DFT (r2SCAN) predicts that W2TiAl (P42/mmc) has a formation enthalpy of -0.1 eV per atom. DFT (r2SCAN) gives CdSiBi2 (I-42d) (-2% uniaxial strain along [100]) a lowest zone-centre optic mode frequency (negative when imaginary) of 15.84 1/cm. DFT (PBEsol) predicts that La<sub>6</sub>As<sub>2</sub>SbBi<sub>3</sub> (C2/m) (under 3 GPa pressure) has a volume of 31 Å³/atom. hybrid DFT (HSE06) gives Mn<sub>2</sub>Ge (P6<sub>3</sub>/mmc) ((0001)-plane biaxial strain: -1%) a net magnetization of 2.8 Bohr magnetons per atom. DFT (PBEsol) gives K<sub>2</sub>PtSe<sub>2</sub> (Immm) a lowest zone-centre optic mode frequency (negative when imaginary) of 63.68 1/cm, an average high-frequency dielectric constant of 6.255 and a direction-averaged n(0) of 2.501. DFT (PBEsol) predicts that Ta<sub>2</sub>CoAl<sub>3</sub> (R-3m) has a bulk modulus of 184 GPa. PET-OMAD-S (machine-learned potential) gives K4Li4Se3S (I4mm) a formation enthalpy of -1.2 eV per atom. rVV10 gives TaMoSe<sub>2</sub>Te<sub>2</sub> (P3m1) ((0001)-plane biaxial strain: -0.8%) a lowest zone-centre optic mode frequency (negative when imaginary) of 18.98 1/cm. HISS+SOC gives RbHgGaF<sub>6</sub> (P312) a computed E<sub>g</sub>^dir of 6.030 eV, a polycrystalline shear modulus in the Voigt-Reuss-Hill approximation of 11.36 GPa, a Hill-averaged Young's modulus of 30.39 GPa, an elastic stiffness c11 of 70.36 GPa, an elastic stiffness c12 of 48.24 GPa and an elastic stiffness c13 of 17.22 GPa. DFT (r2SCAN) predicts that WC-type MoN (P-6m2) (+0.75% shear deformation between [1-100] and [11-20]) has a lowest zone-centre optic mode frequency (negative when imaginary) of 497.3 1/cm. DFT (PBEsol) gives In<sub>4</sub>NSb<sub>3</sub> (P3m1) a volume of 29 Å³/atom. PET-OMat-S (machine-learned potential) gives MgNi<sub>2</sub>Ga (P4/mmm) (lattice fixed to that of MgPt<sub>2</sub>Ga) a lowest zone-centre optic mode frequency (negative when imaginary) of 59.40 1/cm. DFT (PBEsol) gives AlZr<sub>3</sub>Ti<sub>2</sub> (P4/mmm) a bulk modulus of 105 GPa. GFN1-xTB (tight binding) predicts that InAl<sub>2</sub>P<sub>2</sub>As (P3m1) ((10-10)-plane biaxial strain: +3%) has a volume of 24 Å³/atom. optB86b-vdW predicts that CrFeCoSi (F-43m) (remark: doubtful) has an electronic density of states near the Fermi level (within about 0.2 eV) of 1.063 states/eV per atom, a mean carrier speed at the Fermi energy of 1.589 10⁵ m/s, a spin polarization near the Fermi level of 6.95 % and a maximum local spin moment of 2.185 μ_B. DFT (r2SCAN) gives LuScSe<sub>2</sub>BrCl (Pmm2) a computed E<sub>g</sub>^dir of 2.034 eV. DFT (PBEsol) predicts that Ag2ZnCl4 (I-42m) has a volume of 27 Å³/atom. DFT (r2SCAN) predicts that Ta2HfAsP2 (Amm2) has a volume of 17 Å³/atom. PET-MAD-S 1.6+D3(BJ) (machine-learned potential) gives CsK<sub>2</sub>I<sub>3</sub> (P-3m1) a volume of 47 Å³/atom. DFT (PBEsol) gives Ca<sub>2</sub>Pd<sub>3</sub>Sb (R-3m) an elastic stiffness c33 of 181.3 GPa, an elastic stiffness c44 of 29.55 GPa, a Drude plasma energy ħω_p averaged over directions of 4.608 eV, an ab-plane unscreened plasma frequency of 3.730 eV, a c-axis Drude plasma frequency of 5.991 eV and a product of resistivity and electron mean free path, averaged over directions of 15.46 10⁻¹⁶ Ω m². hybrid DFT (HSE06) gives Sc2AlGaN4 (C2/m) (+2.4% biaxial strain in the (001) plane, other dimensions held) a computed E<sub>g</sub>^dir of 2.705 eV. hybrid DFT (HSE06) gives HfB (Cmcm) a computed energy gap of 0.0 eV. Measurements on HfB (cubic, Fm-3m) find a band gap of 0 eV (a metal, no gap). PET-OMat-S (machine-learned potential) gives WHfSi<sub>2</sub> (P2<sub>1</sub>/m) a volume of 16 Å³/atom. DFT (LDA) predicts that Sc4NiIr3 (I4/mmm) has a computed energy gap of 0.0 eV.